Task: estimate the GGA-PBEsol result for cubic Au3 Li1 [No. 221] (remark: without LO-TO splitting).
Answer: highest optical phonon frequency at Γ 302 cm⁻¹

Task: estimate the DD-RSH-CAM result for tetragonal Cl5 K2 P1 [No. 107].
Answer: computed electronic band gap 5.48 eV

Task: estimate the MACE-MPA-0 (machine-learned potential) result for triclinic Cd1 Cu2 S2 Se1 Si1 Te1 [No. 1].
Answer: Voigt–Reuss–Hill shear modulus 21.13 GPa, Young's modulus E in the Hill approximation 56.38 GPa, max. Γ phonon freq. (computed cell) 424.9 cm⁻¹, enthalpy of mixing ΔH_mix from the C2 end members Cu₂CdSiS₂Se₂ and Cu₂CdSiS₂Te₂ 5.882 meV atom⁻¹, VRH Poisson's ratio 0.334 and polycrystalline longitudinal elastic wave velocity vl 4.152 km s⁻¹

Task: estimate the r²SCAN+rVV10 result for monoclinic ordered PdSeI₀.₅Br₁.₅ [No. 6].
Answer: atomic volume 25.3 A^3/atom

Task: estimate the vdW-DF2 result for rhombohedral Au1 H2 Li1 [No. 166] (-1% uniaxial strain along [11-20]).
Answer: lowest optical phonon frequency at Γ (imaginary shown as negative) 148.0 cm⁻¹

Task: estimate the SevenNet-0 (machine-learned potential) result for trigonal Cs1 I1 O6 Sn1 [No. 149].
Answer: lowest optical phonon frequency at Γ (imaginary shown as negative) 45.63 cm⁻¹

Task: estimate the r2SCAN meta-GGA result for trigonal Au2 Cu1 Pt3 [No. 164].
Answer: mass per unit volume 18.69 g/cc, mean nearest-neighbour distance 2.700 Å, unit-cell edge length a 2.787 Å, c-axis lattice parameter 13.77 Å and ⟨d⟩ from the Au site to its 12 NNs 2.844 Å

Task: estimate the TASK result for monoclinic ordered Ga₀.₅Al₀.₅P₀.₇₅Sb₀.₂₅ [No. 8] (remark: doubtful).
Answer: electron effective mass m* 0.40 mₑ

Q: What does GGA-PBEsol give for tetragonal Ba1 Cd1 O8 W2 [No. 119] (remark: doubtful)?
A: The harmonic average of the effective mass of holes over crystal directions is 2.382 mₑ.

Q: What does MGGAC give for monoclinic Mg1 O2 V1 [No. 12]?
A: The net magnetization is 0.00 μB per atom.

Task: estimate the r2SCAN meta-GGA result for trigonal ordered Mg₀.₅Cd₀.₅HOCl [No. 156].
Answer: total (electronic + ionic) dielectric constant 7.2

Task: estimate the r2SCAN meta-GGA result for cubic Co2 In1 Ti1 [No. 225] (on the lattice of HfCo2In) (remark: doubtful).
Answer: mean nearest-neighbour distance 2.690 Å and ⟨d⟩ from the Ti site to its 8 NNs 2.690 Å

Q: What does DFT-LDA give for tetragonal Al1 C1 In1 Sc2 [No. 123]?
A: The density of states within about 0.2 eV of the Fermi energy is 0.181 states/eV per atom.

Task: estimate the r2SCAN meta-GGA result for orthorhombic Cd3 S1 Se1 Te1 [No. 20].
Answer: enthalpy of formation -0.70 eV/atom

Q: What does DFT-LDA give for tetragonal Co3 Fe2 Mn1 [No. 123] (-1.2% biaxial strain in the (110) plane)?
A: The net magnetization is 2.30 μB per atom.

Q: What does GGA-PBEsol give for tetragonal Ag1 Au1 Pd1 Sn1 [No. 119]?
A: The atomic volume is 17.3 A^3/atom.